Simulation summary

compound & space group & theory & result \\
\hline
Gd2Pd6Si & R-3m & r²SCAN & ⟨q_Bader⟩(Gd) 1.67 e; ⟨q_Bader⟩(Pd) -0.70 e; ⟨q_Bader⟩(Si) 0.88 e \\
K3Au5In & Imma & r²SCAN & ⟨q_Bader⟩(K) 0.77 e; ⟨q_Bader⟩(Au) -0.48 e; ⟨q_Bader⟩(In) 0.06 e \\
Cs3Sb2Br6Cl3 & P-3m1 & r2SCAN+rVV10 & ⟨q_Bader⟩(Cs) 0.87 e; ⟨q_Bader⟩(Sb) 1.49 e; ⟨q_Bader⟩(Br) -0.58 e; ⟨q_Bader⟩(Cl) -0.71 e \\
Zr3NiIr2ZnIn2 & Amm2 & r²SCAN & ⟨q_Bader⟩(Zr) 1.65 e; ⟨q_Bader⟩(Ni) -0.85 e; ⟨q_Bader⟩(Ir) -1.93 e; ⟨q_Bader⟩(Zn) -0.14 e; ⟨q_Bader⟩(In) -0.04 e \\
La6AuSi2 & Immm & r²SCAN & ⟨q_Bader⟩(La) 0.88 e; ⟨q_Bader⟩(Au) -2.15 e; ⟨q_Bader⟩(Si) -1.55 e \\
C2PN3Cl4 & Cmcm & r2SCAN+rVV10 & ⟨q_Bader⟩(C) 1.41 e; ⟨q_Bader⟩(P) 3.31 e; ⟨q_Bader⟩(N) -1.52 e; ⟨q_Bader⟩(Cl) -0.39 e \\
CaMg2Pt2 & P4/mbm & r²SCAN & ⟨q_Bader⟩(Ca) 1.33 e; ⟨q_Bader⟩(Mg) 1.57 e; ⟨q_Bader⟩(Pt) -2.23 e \\
NiRh3 & Pmmm & r²SCAN & ⟨q_Bader⟩(Ni) 0.22 e; ⟨q_Bader⟩(Rh) -0.07 e \\
LaHf2Co9 & R-3m & r²SCAN & ⟨q_Bader⟩(La) 1.30 e; ⟨q_Bader⟩(Hf) 1.47 e; ⟨q_Bader⟩(Co) -0.47 e \\
BaHfSb2 & R-3m & r2SCAN+rVV10 & ⟨q_Bader⟩(Ba) 1.24 e; ⟨q_Bader⟩(Hf) 1.63 e; ⟨q_Bader⟩(Sb) -1.43 e \\
Y5Ir2Te2 & Cmce & r2SCAN+rVV10 & ⟨q_Bader⟩(Y) 1.63 e; ⟨q_Bader⟩(Ir) -2.59 e; ⟨q_Bader⟩(Te) -1.48 e \\
TlLaSe2 & P63/mmc & r2SCAN+rVV10 & ⟨q_Bader⟩(Tl) 0.56 e; ⟨q_Bader⟩(La) 1.83 e; ⟨q_Bader⟩(Se) -1.20 e \\
CuAu2Al2 & Pmmn & r²SCAN & ⟨q_Bader⟩(Cu) 0.20 e; ⟨q_Bader⟩(Au) -1.98 e; ⟨q_Bader⟩(Al) 1.87 e \\
Sb2Se3 & Fdd2 & r2SCAN+rVV10 & ⟨q_Bader⟩(Sb) 0.97 e; ⟨q_Bader⟩(Se) -0.64 e \\
YCu2GaSi & I4mm & r²SCAN & ⟨q_Bader⟩(Y) 1.71 e; ⟨q_Bader⟩(Cu) -0.39 e; ⟨q_Bader⟩(Ga) -0.40 e; ⟨q_Bader⟩(Si) -0.54 e \\
Sc5Pd4Au & P4/mmm & r²SCAN & ⟨q_Bader⟩(Sc) 1.61 e; ⟨q_Bader⟩(Pd) -1.61 e; ⟨q_Bader⟩(Au) -1.62 e \\